Simulation summary

r2SCAN predicts that Ge substituting for Ga (site 4 of 7) in Ga7AlP2Sb6 (Cm) (1 in 21) (remark: doubtful: the moment doesn't fit the electron count, so bands are partly filled on this k-mesh) has a total spin magnetic moment of the cell of 0.814 μB and a largest on-site spin moment of 0.105 μB. PBEsol+SOC predicts that cobalt substituting for niobium (CoNb) in niobium(V) oxide (C2/m, #12) (x_Co = 25%) has a total spin magnetic moment of the cell of 1.997 μB, a largest on-site spin moment of 1.083 μB and a maximum absolute site-resolved orbital moment m_orb of 0.024 μB. r2SCAN gives the neutral calcium self-interstitial (Ca_i) in CaZnAsH (R-3m, #166) (56-site supercell) (remark: doubtful) a total spin magnetic moment of the cell of 0.488 μB and a largest on-site spin moment of 0.019 μB. PBEsol gives chromium substituting for niobium (CrNb) in Nb3Al2C (P4132, #213) (1/24 substitution) (remark: doubtful: the moment doesn't fit the electron count, so bands are partly filled on this k-mesh) a total spin magnetic moment of the cell of 1.616 μB and a largest on-site spin moment of 1.265 μB. r²SCAN+D3(BJ)-ATM gives molybdenum substituting for niobium (MoNb) in bismuth niobate (C2/c, #15) (1/4 substitution) a total spin magnetic moment of the cell of 1 μB and a largest on-site spin moment of 0.545 μB. PBEsol gives the neutral yttrium vacancy (VY) (site 4 of 4) in YAM (P21/c, #14) (60-site supercell) a total spin magnetic moment of the cell of 3 μB and a largest on-site spin moment of 0.580 μB. r2SCAN predicts that the neutral oxygen vacancy (VO) in Sr2ScRuO6 (R-3, #148) (30-site supercell) (remark: not the ground state) has a total spin magnetic moment of the cell of 7 μB and a largest on-site spin moment of 1.540 μB. TM gives sodium substituting for magnesium (NaMg) in murdochite-type Mg6MnO8 (x_Na = 16.7%) a total spin magnetic moment of the cell of 2 μB and a largest on-site spin moment of 2.075 μB. r2SCAN predicts that lanthanum substituting for calcium (LaCa) in Ca2TeF2 (I4/mmm, #139) (1/10 substitution) has a total spin magnetic moment of the cell of 1 μB and a largest on-site spin moment of 0.219 μB. TASK predicts that potassium substituting for niobium (KNb) in ilmenite-type lithium niobate (1/8 substitution) has a total spin magnetic moment of the cell of 1.998 μB and a largest on-site spin moment of 0.397 μB. r²SCAN+D3(BJ) gives the neutral chlorine vacancy (VCl) in Fr2AgSbCl6 (Fm-3m, #225) (30-site supercell) a total spin magnetic moment of the cell of 1 μB and a largest on-site spin moment of 0.371 μB. r²SCAN+rVV10 gives Mn substituting for Cr in RbCdCrCl6 (P312) (1 in 6) a total spin magnetic moment of the cell of 19 μB and a largest on-site spin moment of 3.759 μB. r2SCAN gives hydrogen substituting for oxygen (HO) (site 2 of 3) in Ruddlesden–Popper Sr3Ti2O7 (1/14 substitution) (remark: doubtful: the moment doesn't fit the electron count, so bands are partly filled on this k-mesh) a total spin magnetic moment of the cell of 0.550 μB and a largest on-site spin moment of 0.202 μB. v2-sregTM gives neutral copper on the hafnium site (CuHf) in Cu2HfSe3 (P21/m, #11) (24-site supercell) (remark: doubtful: the moment doesn't fit the electron count, so bands are partly filled on this k-mesh) a total spin magnetic moment of the cell of 0.549 μB and a largest on-site spin moment of 0.044 μB. r2SCAN gives chromium substituting for silicon (CrSi) in thortveitite-type yttrium pyrosilicate (x_Cr = 10%) a total spin magnetic moment of the cell of 2 μB and a largest on-site spin moment of 1.586 μB. PBEsol predicts that bismuth substituting for silicon (BiSi) in Ba2CuSi2O7 (P-421m, #113) (1/8 substitution) has a total spin magnetic moment of the cell of 5 μB and a largest on-site spin moment of 0.637 μB.